When the Si_C-As_Si complex in 4H-carborundum (4H polytype, charge 0, spin 1/2, on the hexagonal site of C and the quasi-cubic site of Si, about Cs symmetry, nucleus: Si with 3 Si at 2.16 to 2.18 Å and 1 As at 2.21 Å, part of the defect, 2.21 Å from the atom with the most spin) is calculated with DD-PBE0 on HSE06 geometries (remark: this charge is never the stable one; rough, as it's sensitive to the k-mesh; the isotropic part lacks core polarization), the ²⁹Si isotropic hyperfine coupling constant is -23.8 MHz and the ²⁹Si anisotropic hyperfine parameter b (with A∥ = a + 2b) is -1.23 MHz.